DFT results

The band of the O-H stretch of OH bonded to Hf (one mode per cell) at the reacting site after the step (O)2Hf(NEtMe)2* + H2O → (O)2Hf(NEtMe)(OH)* + HNEtMe (earlier: Hf(NEtMe)4 binds at O-H and loses NEtMe as HNEtMe, then the grafted group loses NEtMe as HNEtMe to another O-H) on amorphous SiO₂ surface with 4.1 OH groups per nm² (1.5 nm² cell) was studied in GGA-PBEsol (remark: such values missed their lab check in r2SCAN+rVV10; one small patch, and a learned potential made the glass; the product may have lower forms), where its harmonic frequency ω equals 3800 cm^-1.